r2SCAN+rVV10 run on TiNb3O6(10-11) [R-3] with a Cu2GeSe3(010) [Cc] overlayer finished: separation work = 0.90 J/m², shortest nearest-neighbour distance across the interface = 1.86 angstrom, interfacial dipole energy = 0.89 eV